Calculated properties

[PBEsol] Co2Pt2PdNi (No. 99): V/N = 12.8 Å³/atom
[RPA@PBEsol] PdNi3 (No. 12), nonmagnetic calculation (remark: doubtful: it includes the strain energy of another functional's geometry): E − E(FM start) = 112.4 meV per Ni atom
[LDA] CsHBr2 (No. 140): m_h* (harmonic average over directions) = 0.903 mₑ
[AM05] HfNbMo2N4 (P-3m1), P-3m1 order with 0% unlike pairs: density of states within about 0.4 eV of the Fermi energy = 0.458 states/eV per atom
[HSE06@PBE] ZrSnS2Se2 (No. 156), (0001) in-plane biaxial strain of -2.4%: calculated E_gap = 1.07 eV
[r²SCAN] CoNi4Au3 (Cmmm): density of states within about 0.2 eV of the Fermi energy = 1.099 states/eV per atom, spin polarisation near the Fermi level = -73.75 %, maximum local spin moment = 2.155 μ_B
[SevenNet-0 (machine-learned potential)] Lu3O8 (No. 189), in the U3O8 lattice: lowest ω_opt(Γ) (< 0 if imaginary) = -135.5 cm^-1
[PBEsol+DMFT] CoFe (No. 12): largest screened d-shell local moment in the paramagnetic phase = 0.651 μ_B, largest equal-time local magnetic moment of any d shell = 1.943 μ_B, mass enhancement m*/m = 1.740
[PBEsol] L12 CoPt3, ε_[001] = +0.5%, uniaxial: local orbital moment on the most magnetic species = 0.055 μ_B, strain energy E_s = 0.251 meV per atom, σ (uniaxial, tension positive) = 1.138 GPa
[PET-OMat-S (machine-learned potential)] RuFe3Ga4 (P4/mmm) (remark: without LO-TO splitting): maximum zone-center phonon frequency (no LO-TO splitting) = 240 cm^-1
[GFN1-xTB (tight binding)] PbBi2Te2Se2 (No. 10), ε_[100] = -1.5%, uniaxial: strain energy E_s = 0.707 meV per atom, σ (uniaxial, tension positive) = -0.555 GPa
[r²SCAN0] CsScO2 (R-3m): calculated lowest direct band-gap energy E_dir = 5.171 eV
[TPSS] MnFePtNi (Pmmm): density of states within about 0.4 eV of the Fermi energy = 0.807 states/eV per atom, maximum local spin moment = 3.249 μ_B
[r²SCAN] BaSr2CaHf2Ti2O12 (No. 160): D_calc = 6.345 g cm⁻³, mean nearest-neighbour distance = 2.108 Å, unit-cell edge length a = 5.676 Å, lattice parameter c = 28.07 Å, ⟨d⟩ from the Hf site to its 6 NNs = 2.053 Å
[MACE-MPA-0 (machine-learned potential)] HfZr2O6 (No. 164): ΔE_f = -3.52 eV per atom
[optB88-vdW] Pd8Tl (I4/mmm): density of states within about 0.2 eV of the Fermi energy = 1.227 states/eV per atom
[HSE06+D3(BJ)] NbSn4S6Se4 (No. 156): ΔE_f = -0.62 eV per atom
[r²SCAN] CoAgInBi (No. 31), ε_[100] = -1.5%, uniaxial: V/N = 20.4 Å³/atom
[PBEsol] TiZnIn2 (No. 123): lowest ω_opt(Γ) (< 0 if imaginary) = 99.10 cm^-1
[r²SCAN] LuTi2Ir2 (I4/mmm): density of states within about 0.2 eV of the Fermi energy = 0.862 states/eV per atom
[r²SCAN] Mg5Pd4Pt (No. 123), under +3.38% shear between [100] and [001] (remark: doubtful): density of states within about 0.2 eV of the Fermi energy = 0.250 states/eV per atom
[PBEsol] Cu2HgSiO4 (No. 31), ε_[010] = -1.5%, uniaxial: calculated E_gap = 0.00 eV
[LDA] Rb2GeBr4 (I4/mmm): calculated lowest direct band-gap energy E_dir = 1.069 eV
[PBEsol] CuZrF6 (No. 87): D_calc = 3.479 g cm⁻³
[PET-OMAD-S (machine-learned potential)] Ag9Al5Zn (No. 146): ΔE_f = 0.00 eV per atom
[r²SCAN] V4AgAuS8 (No. 8), P = 3 GPa: unit-cell edge length a = 6.321 Å, b = 14.88 Å, lattice parameter c = 6.305 Å, D_calc = 4.945 g cm⁻³, mean nearest-neighbour distance = 2.305 Å, shortest Ag–neighbor distance in the first coordination shell = 2.303 Å
[SevenNet-l3i5+D3(BJ) (machine-learned potential)] Na2H4InO4I (P4/nmm): lowest ω_opt(Γ) (< 0 if imaginary) = 56.42 cm^-1
[r²SCAN] Ca2Cr2O5 (No. 123), in the Ca2Ti2O5 lattice (remark: doubtful): maximum local spin moment = 2.409 μ_B
[r²SCAN+D3(BJ)] ScSb3S3Te3 (No. 6) (remark: doubtful): electron band mass = 0.50 mₑ
[r²SCAN] Ba6As3P (No. 8): electron band mass = 0.37 mₑ
[MGGAC] Na2ZnBr4 (No. 65): calculated lowest direct band-gap energy E_dir = 4.573 eV
[r²SCAN] RuPt2NiAl4 (No. 65), (010) in-plane biaxial strain of +1%: unit-cell edge length a = 5.796 Å, b = 11.97 Å, lattice parameter c = 3.101 Å, D_calc = 10.15 g cm⁻³, mean nearest-neighbour distance = 2.560 Å, shortest Ru–neighbor distance in the first coordination shell = 2.562 Å